{"formula": "ordered SnS₀.₇₅Se₁.₂₅", "sg": "Pm", "xc": "PBE+D3(BJ)", "ΔH_f [eV/atom]": -0.4}
{"formula": "NaLiSb₂Se₄", "sg": "Cm", "xc": "PET-OMat-S (machine-learned potential)", "ΔH_f [eV/atom]": -0.6}
{"formula": "PdNiGaAs", "sg": "Pmn21", "xc": "MACE-MPA-0 (machine-learned potential)", "ΔH_f [eV/atom]": -0.4}
{"formula": "LiPbOI", "sg": "C2/m", "xc": "DFT-PBE", "ΔH_f [eV/atom]": -1.3}
{"formula": "Pt10Cd2AsP", "sg": "I4/mmm", "xc": "PET-OMat-S (machine-learned potential)", "ΔH_f [eV/atom]": -0.3}
{"formula": "Ge4TeSe3", "case": "sheet", "xc": "vdW-DF-cx", "remark": "doubtful: it includes the strain energy of another functional's geometry", "ΔH_f [eV/atom]": -0.1}
{"formula": "Cs₃RbLi₂In₂Cl₁₂", "sg": "R3m", "xc": "DFT-PBEsol", "ΔH_f [eV/atom]": -1.7}
{"formula": "FeAl₂B₆", "sg": "R3̄m", "xc": "revTPSS", "remark": "doubtful: it includes the strain energy of another functional's geometry", "ΔH_f [eV/atom]": -0.1}
{"formula": "Sc4Ti3O12", "sg": "R-3", "xc": "SevenNet-0+D3(BJ) (machine-learned potential)", "ΔH_f [eV/atom]": -3.4}
{"formula": "cubic potassium hexafluorochromate(IV)", "xc": "DFT-PBEsol", "ΔH_f [eV/atom]": -2.7}
{"formula": "BaSrZrTiO₆", "sg": "Pm", "xc": "AM05", "ΔH_f [eV/atom]": -3.3}
{"formula": "ScTaS₆", "sg": "Pm", "xc": "r²SCAN+D3(BJ)", "ΔH_f [eV/atom]": -1.2}
{"formula": "Hf₆ZrN₇", "sg": "C2/m", "xc": "DFT (LDA)", "remark": "doubtful: it includes the strain energy of another functional's geometry", "ΔH_f [eV/atom]": -2.1}
{"formula": "Pb₆ZnSnSe₃Te₅", "sg": "Amm2", "xc": "SevenNet-0 (machine-learned potential)", "ΔH_f [eV/atom]": -0.4}
{"formula": "Ga₂NP", "sg": "P3m1", "xc": "DFT-PBEsol", "ΔH_f [eV/atom]": -0.2}
{"formula": "Be₂BiI", "sg": "P3m1", "xc": "DFT-PBE", "remark": "doubtful: it includes the strain energy of another functional's geometry", "ΔH_f [eV/atom]": 0.2}
{"formula": "InGaSeTe", "sg": "R3m", "case": "two-dimensional crystal, 1 layer", "xc": "DFT (r2SCAN)", "remark": "doubtful: it includes the strain energy of another functional's geometry", "ΔH_f [eV/atom]": -0.5}
{"formula": "MgZn₅O₆", "sg": "P31m", "xc": "SevenNet-0 (machine-learned potential)", "ΔH_f [eV/atom]": -1.7}
{"formula": "SnGeSSe", "case": "two-dimensional crystal", "xc": "DFT-PBE", "ΔH_f [eV/atom]": -0.3}
{"formula": "LiRuGa₂", "sg": "Fm3̄m", "xc": "DFT-PBE", "ΔH_f [eV/atom]": -0.3}
{"formula": "Nb₂VSi₆", "sg": "C222", "xc": "DFT (r2SCAN)", "remark": "doubtful: it includes the strain energy of another functional's geometry", "ΔH_f [eV/atom]": -0.5}
{"formula": "CdTl4As4Se", "sg": "R3m", "xc": "MACE-MPA-0+D3(BJ) (machine-learned potential)", "ΔH_f [eV/atom]": 0.0}
{"formula": "Fe₂Co₃Ag₃", "sg": "P4mm", "xc": "DFT-PBEsol", "ΔH_f [eV/atom]": 0.2}
{"formula": "In2BAs3", "sg": "P3m1", "xc": "DFT-PBE", "ΔH_f [eV/atom]": 0.1}